## HfSiO4 (I4_1/amd), As(i)
HSE results
remark: a lower state may be missing; a further charge may be stable; this method missed its lab check
upper limit of the stable charge-state range: 5 e